Calculated properties

Calculations on a supported Ag_4 cluster on bare TiN(100) (unreacted with the surface) with r2SCAN+rVV10 (remark: this method missed its lab check; a larger cell may hold a lower, longer shape) yield an energy of the heaped or upright form less the flat-lying form of 0.73 eV.
Calculations on Au_4/α-cristobalite SiO2(101) with 4.9 single Si–OH groups per nm² (unreacted with the surface) with DFT-PBEsol (remark: the same calculation in r2SCAN+rVV10 missed its lab check; may include a change of the surface itself) yield an energy of the heaped or upright form less the flat-lying form of -0.15 eV.
Calculations on aluminum cluster (n = 5) on a bare alpha-phase Al2O3(0001) substrate (unreacted with the surface) with r2SCAN+rVV10 (remark: this method missed its lab check; the flat form isn't level) yield an energy of the heaped or upright form less the flat-lying form of -0.08 eV.
With HSE06+D3(BJ)//r2SCAN+rVV10, we obtain for a 4-atom W cluster on monolayer MoS2 (unreacted with the surface) (remark: the same calculation in r2SCAN+rVV10 missed its lab check; rests on an intact structure that is metastable against reacting with the surface; the flat form isn't level) an energy of the heaped or upright form less the flat-lying form of -0.88 eV.
With rev-vdW-DF2, we obtain for a 2-atom Bi cluster on Si(111), with one H on each top Si atom (unreacted with the surface) (remark: the same calculation in r2SCAN+rVV10 missed its lab check) an energy of the heaped or upright form less the flat-lying form of 0.05 eV.
Calculations on a supported Rh_2 cluster on the θ-TaN(0001) surface with a complete NH layer in the next N positions (unreacted with the surface) with DFT-PBEsol (remark: the same calculation in r2SCAN+rVV10 missed its lab check; rests on an intact structure that is metastable against reacting with the surface; an idealized termination) yield an energy of the heaped or upright form less the flat-lying form of 0.25 eV.
Calculations on a supported Cu_4 cluster on bare AlN(10-10) (unreacted with the surface) with rev-vdW-DF2 (remark: the same calculation in r2SCAN+rVV10 missed its lab check; the flat form isn't level) yield an energy of the heaped or upright form less the flat-lying form of 0.39 eV.
Calculations on a 6-atom Co cluster on the bare m-HfO2(-111) surface (unreacted with the surface) with r2SCAN+rVV10 (remark: this method missed its lab check; the flat form isn't level) yield an energy of the heaped or upright form less the flat-lying form of -0.01 eV.
With DFT-PBEsol, we obtain for cluster of 5 Ag atoms on Ti(0001) (unreacted with the surface) (remark: the same calculation in r2SCAN+rVV10 missed its lab check; the program warned about an electronic state; the slab's magnetism may be an artefact) an energy of the heaped or upright form less the flat-lying form of 1.17 eV.
Calculations on cluster of 4 Ta atoms on Mo(110) (unreacted with the surface) with r2SCAN+rVV10 (remark: this method missed its lab check) yield an energy of the heaped or upright form less the flat-lying form of 3.01 eV.
With DFT-PBEsol, we obtain for cluster of 5 Nb atoms on Cu(111) (unreacted with the surface) (remark: the same calculation in r2SCAN+rVV10 missed its lab check) an energy of the heaped or upright form less the flat-lying form of 0.47 eV.
Calculations on a supported Ti_5 cluster on bare GaN(10-10) (unreacted with the surface) with rev-vdW-DF2 (remark: the same calculation in r2SCAN+rVV10 missed its lab check; rests on an intact structure that is metastable against reacting with the surface; the flat form isn't level) yield an energy of the heaped or upright form less the flat-lying form of 0.27 eV.
With rev-vdW-DF2, we obtain for a supported Ta_6 cluster on bare MgO(100) (unreacted with the surface) (remark: the same calculation in r2SCAN+rVV10 missed its lab check; the program warned about an electronic state; the flat form isn't level) an energy of the heaped or upright form less the flat-lying form of -1.89 eV.
Calculations on cluster of 4 Au atoms on Ta(110) (unreacted with the surface) with r2SCAN+rVV10 (remark: this method missed its lab check) yield an energy of the heaped or upright form less the flat-lying form of 1.63 eV.
With rev-vdW-DF2, we obtain for Nb 6-mer on monolayer hexagonal BN (unreacted with the surface) (remark: the same calculation in r2SCAN+rVV10 missed its lab check) an energy of the heaped or upright form less the flat-lying form of -1.30 eV.
With r2SCAN+rVV10, we obtain for cluster of 6 Ni atoms on Al(111) (unreacted with the surface) (remark: this method missed its lab check; a larger cell may hold a lower, longer shape; rests on an intact structure that is metastable against reacting with the surface) an energy of the heaped or upright form less the flat-lying form of 0.53 eV.
With DFT-PBEsol, we obtain for a cluster of 6 Co atoms on a WSe2 monolayer (unreacted with the surface) (remark: the same calculation in r2SCAN+rVV10 missed its lab check; rests on an intact structure that is metastable against reacting with the surface) an energy of the heaped or upright form less the flat-lying form of -2.20 eV.
With r2SCAN+rVV10, we obtain for a cluster of 5 Ni atoms on a MoSe2 monolayer (unreacted with the surface) (remark: this method missed its lab check; rests on an intact structure that is metastable against reacting with the surface) an energy of the heaped or upright form less the flat-lying form of -0.27 eV.
Calculations on a 5-atom Rh cluster on monolayer MoTe2 (unreacted with the surface) with DFT-PBEsol (remark: the same calculation in r2SCAN+rVV10 missed its lab check; the flat form isn't level) yield an energy of the heaped or upright form less the flat-lying form of -0.55 eV.